First-principles data

Compound	System	Theory	Remark	Result
uncovered monoclinic HfO$_{2}$ ($\bar{1}$11)	etch step *HfBr + HBr(g) → *HfBr-Br + H (on 1 O), where Br is shared with Hf (HBr splitting its H-Br bond; once the site has reacted with 1 HBr), simulation cell with a 1.31 nm² cross-section parallel to the surface	ωB97M-V//r²SCAN+rVV10	not checked against measurements; the saddle may be that of another motion	E$_{act}$ relative to an intermediate state 0.30 eV; transition-state energy vs. reactants at infinite separation -0.39 eV
reaction TiF$_{4}$* → TiF$_{3}$* + F* on Al-terminated Al$_{3}$Ti(110) precovered with 3.6 CH$_{3}$CH(CH$_{2}$)CH$_{3}$ per nm²	1.4 nm² of surface per periodic cell	optB88-vdW//rev-vdW-DF2	the same calculation in rev-vdW-DF2 missed its lab check on clean surfaces' barriers; the saddle has no imaginary mode on a rigid slab; the layer rearranges into a higher form than its reference, and a lower one may exist	forward activation barrier from the adsorbed reactant 0.83 eV; transition-state energy relative to the gas-phase reactant -0.81 eV; transition-state energy relative to that on the clean surface, both referenced to the gas phase 0.64 eV
amorphous SiO2 with 4.1 OH per nm²	band of the bend of OH bonded to Si (mixed with the Si-O stretch of OH bonded to Si; the lower in wavenumber of 2 such; 2 modes per cell) at the reacting site after the step O-H* + SiMe3Cl → O-SiMe3* + HCl, 1.5 nm² cell	DFT (PBEsol)	such values missed their lab check in r2SCAN+rVV10; one small patch, and a learned potential made the glass; the product may have lower forms	ω$_{harm}$ (intensity-weighted mean) 911 cm⁻¹
β-Si$_{3}$N$_{4}$(0001) slab with 6.0 NH$_{2}$ and 6.0 NH surface sites per nm²	reaction N-SiH2Me* + NH3 → N-SiHMe(NH2)* + H2 (co-reactant's ligand exchange; following N-H* + SiH3Me → N-SiH2Me* + H2; the grafted Si is bonded to one NH of the surface), calculated in a cell of 1.50 square nanometers	r²SCAN+rVV10	-	d(Si–N) of the new bond in the product 1.72 angstrom; d(H–N) of the new bond in the product 1.01 angstrom